DFT results

## Mn<sub>4</sub>CoIr<sub>3</sub> (P6<sub>3</sub>/mmc, #194)
r2SCAN results
maximum on-site magnetic moment: 3.58 Bohr magnetons
saturation magnetisation μ_0M_s: 0.00 T
Fermi-level spin polarization magnitude: 0.00 %
E(lowest non-FM order) − E(FM): -244 meV per magnetic atom

## Zn<sub>6</sub>TcO<sub>8</sub> (Fm-3m, #225)
r2SCAN results
net magnetic moment μ: 0.00 Bohr magnetons per atom